DFT results

SevenNet-l3i5 (machine-learned potential) gives HfZr3Ta2Nb2Ge4 (C2) an arithmetic mean of the Voigt and Reuss shear moduli of 51.33 GPa, a Young's modulus (Voigt–Reuss–Hill average) of 137.9 GPa, a highest Gamma-point phonon wavenumber of the calculated cell of 241.4 cm^-1, an energy of mixing ΔE_mix (reference states: Zr2TaNbGe2 and Hf2TaNbGe2, both in space group Immm) of -5.053 meV per atom, a Poisson's ratio (Hill) of 0.343 and a polycrystalline longitudinal sound velocity of 4.747 km/s.

PET-OMat-S (machine-learned potential) gives LaTaC2 (R-3m) an arithmetic mean of the Voigt and Reuss shear moduli of 110.7 GPa, a Young's modulus (Voigt–Reuss–Hill average) of 274.6 GPa, a C11 of 295.5 GPa, a C12 of 88.33 GPa, a C13 of 115.1 GPa and a C33 of 378.3 GPa.

DFT (PBEsol) predicts that In3AlP4 (I-42m) has an arithmetic mean of the Voigt and Reuss shear moduli of 35.28 GPa, a Young's modulus (Voigt–Reuss–Hill average) of 90.90 GPa, a C11 of 102.5 GPa, a C12 of 56.08 GPa and a C13 of 56.04 GPa.

rVV10 predicts that PtSe2Cl6 (P-1) has an arithmetic mean of the Voigt and Reuss shear moduli of 7.09 GPa, a Young's modulus (Voigt–Reuss–Hill average) of 18.52 GPa and a Poisson's ratio (Hill) of 0.305.

MACE-MPA-0 (machine-learned potential) gives SnPbGe10 (Cm) an arithmetic mean of the Voigt and Reuss shear moduli of 27.89 GPa, a Young's modulus (Voigt–Reuss–Hill average) of 72.39 GPa, a highest Gamma-point phonon wavenumber of the calculated cell of 252.5 cm^-1, an energy of mixing ΔE_mix (reference states: SnGe5 and PbGe5, both in space group P3m1) of 0.907 meV per atom, a Poisson's ratio (Hill) of 0.298 and a polycrystalline longitudinal sound velocity of 4.130 km/s.

PET-MAD-S 1.6 (machine-learned potential) gives TiRhPt (P6_3/mmc) an arithmetic mean of the Voigt and Reuss shear moduli of 59.54 GPa, a Young's modulus (Voigt–Reuss–Hill average) of 162.4 GPa, a C11 of 303.4 GPa, a C12 of 168.7 GPa, a C13 of 127.3 GPa and a C33 of 329.1 GPa.

PET-MAD-S 1.6 (machine-learned potential) predicts that ZrPdCu (I4mm) has an arithmetic mean of the Voigt and Reuss shear moduli of 39.13 GPa, a Young's modulus (Voigt–Reuss–Hill average) of 106.4 GPa, a C11 of 145.1 GPa, a C12 of 118.9 GPa, a C13 of 101.8 GPa and a C33 of 213.5 GPa.

DFT (PBEsol) predicts that CdHg5Se2Te4 (Cm) has an arithmetic mean of the Voigt and Reuss shear moduli of 14.02 GPa, a Young's modulus (Voigt–Reuss–Hill average) of 38.07 GPa, a Poisson's ratio (Hill) of 0.357, a polycrystalline longitudinal sound velocity of 2.882 km/s, a transverse wave speed cT in a polycrystalline solid of 1.358 km/s and an elastic Debye temperature θD of 142.6 K.

MACE-MPA-0 (machine-learned potential) predicts that Gd4O4SeS (C2/m) has an arithmetic mean of the Voigt and Reuss shear moduli of 58.72 GPa, a Young's modulus (Voigt–Reuss–Hill average) of 149.6 GPa, a highest Gamma-point phonon wavenumber of the calculated cell of 462.0 cm^-1, an energy of mixing ΔE_mix (reference states: Gd2O2S and Gd2O2Se, both in space group P-3m1) of 3.892 meV per atom, a Poisson's ratio (Hill) of 0.274 and a polycrystalline longitudinal sound velocity of 5.013 km/s.

SevenNet-0 (machine-learned potential) gives BaSrAs2 (P-6m2) an arithmetic mean of the Voigt and Reuss shear moduli of 17.99 GPa, a Young's modulus (Voigt–Reuss–Hill average) of 46.96 GPa, a C11 of 72.97 GPa, a C12 of 35.75 GPa, a C13 of 25.74 GPa and a C33 of 50.65 GPa.

PET-OMAD-S (machine-learned potential) predicts that SrScSb (P4/nmm) has an arithmetic mean of the Voigt and Reuss shear moduli of 28.93 GPa, a Young's modulus (Voigt–Reuss–Hill average) of 70.82 GPa, a C11 of 79.90 GPa, a C12 of 19.81 GPa, a C13 of 27.28 GPa and a C33 of 76.57 GPa.

SevenNet-l3i5 (machine-learned potential) predicts that Sc2Ge (P6_3/mmc) has an arithmetic mean of the Voigt and Reuss shear moduli of 10.30 GPa, a Young's modulus (Voigt–Reuss–Hill average) of 29.56 GPa, a C11 of 104.4 GPa, a C12 of 101.6 GPa, a C13 of 43.40 GPa and a C33 of 104.7 GPa.

DFT (r2SCAN) gives CuAlSTe (I2_12_12_1) an arithmetic mean of the Voigt and Reuss shear moduli of 30.50 GPa, a Young's modulus (Voigt–Reuss–Hill average) of 79.50 GPa, a Poisson's ratio (Hill) of 0.303, a polycrystalline longitudinal sound velocity of 4.848 km/s and a transverse wave speed cT in a polycrystalline solid of 2.576 km/s.

PET-OMAD-S (machine-learned potential) predicts that Cu2SnSiAs4 (I-42m) has an arithmetic mean of the Voigt and Reuss shear moduli of 19.77 GPa, a Young's modulus (Voigt–Reuss–Hill average) of 54.42 GPa, a C11 of 86.11 GPa, a C12 of 61.91 GPa, a C13 of 66.80 GPa and a C33 of 98.04 GPa.

PET-OMat-S (machine-learned potential) predicts that MgGeAs2 (magnesium germanium arsenide) (Pna2_1) has an arithmetic mean of the Voigt and Reuss shear moduli of 25.25 GPa, a Young's modulus (Voigt–Reuss–Hill average) of 64.94 GPa, a highest Gamma-point phonon wavenumber of the calculated cell of 281.8 cm^-1, a Poisson's ratio (Hill) of 0.286, a polycrystalline longitudinal sound velocity of 4.593 km/s and a transverse wave speed cT in a polycrystalline solid of 2.514 km/s.

DFT (PBEsol) gives Sn4GeSi3 (R3m) an arithmetic mean of the Voigt and Reuss shear moduli of 21.32 GPa, a Young's modulus (Voigt–Reuss–Hill average) of 56.25 GPa, a C11 of 75.12 GPa, a C12 of 42.47 GPa, a C13 of 32.03 GPa and a C33 of 105.0 GPa.

PET-MAD-S 1.6 (machine-learned potential) predicts that InGa2Zn (R-3m) has an arithmetic mean of the Voigt and Reuss shear moduli of 8.42 GPa, a Young's modulus (Voigt–Reuss–Hill average) of 23.96 GPa, a C11 of 56.33 GPa, a C12 of 44.94 GPa, a C13 of 50.88 GPa and a C33 of 78.95 GPa.

DFT (PBEsol) predicts that BaN6 (barium azide) (Fddd) has an arithmetic mean of the Voigt and Reuss shear moduli of 11.86 GPa, a Young's modulus (Voigt–Reuss–Hill average) of 31.79 GPa, a Poisson's ratio (Hill) of 0.340, a polycrystalline longitudinal sound velocity of 3.966 km/s and a transverse wave speed cT in a polycrystalline solid of 1.952 km/s.

PET-OMAD-S (machine-learned potential) predicts that In4PAsN2 (P-42m) has an arithmetic mean of the Voigt and Reuss shear moduli of 36.33 GPa, a Young's modulus (Voigt–Reuss–Hill average) of 95.26 GPa, a C11 of 121.3 GPa, a C12 of 70.37 GPa, a C13 of 63.79 GPa and a C33 of 118.2 GPa.

PET-OMAD-S (machine-learned potential) predicts that In4PAs2Sb (R3m) has an arithmetic mean of the Voigt and Reuss shear moduli of 23.54 GPa, a Young's modulus (Voigt–Reuss–Hill average) of 61.34 GPa, a C11 of 86.88 GPa, a C12 of 35.32 GPa, a C13 of 31.35 GPa and a C33 of 97.16 GPa.

DFT (PBEsol) predicts that Ca2ScTaO6 (P4/mmm) has an arithmetic mean of the Voigt and Reuss shear moduli of 91.96 GPa, a Young's modulus (Voigt–Reuss–Hill average) of 233.2 GPa, a C11 of 275.3 GPa, a C12 of 140.2 GPa and a C13 of 77.05 GPa.

MACE-MPA-0 (machine-learned potential) gives AcLaTl2Se3S (Pm) an arithmetic mean of the Voigt and Reuss shear moduli of 16.22 GPa, a Young's modulus (Voigt–Reuss–Hill average) of 40.68 GPa, a highest Gamma-point phonon wavenumber of the calculated cell of 197.3 cm^-1, an energy of mixing ΔE_mix (reference states: AcLaTl2Se4 and AcLaTl2S4, both in space group P2/m) of 2.016 meV per atom, a Poisson's ratio (Hill) of 0.254 and a polycrystalline longitudinal sound velocity of 2.758 km/s.

DFT (PBEsol) predicts that Ba2SbNbO6 (C2/m) has an arithmetic mean of the Voigt and Reuss shear moduli of 37.82 GPa, a Young's modulus (Voigt–Reuss–Hill average) of 103.8 GPa, a Poisson's ratio (Hill) of 0.372, a polycrystalline longitudinal sound velocity of 5.357 km/s and a transverse wave speed cT in a polycrystalline solid of 2.421 km/s.

MACE-MPA-0 (machine-learned potential) gives CoHgC4N4Se3S (P1) an arithmetic mean of the Voigt and Reuss shear moduli of 4.96 GPa, a Young's modulus (Voigt–Reuss–Hill average) of 12.59 GPa, a Poisson's ratio (Hill) of 0.271, a polycrystalline longitudinal sound velocity of 2.219 km/s, a transverse wave speed cT in a polycrystalline solid of 1.245 km/s and an elastic Debye temperature θD of 144.1 K.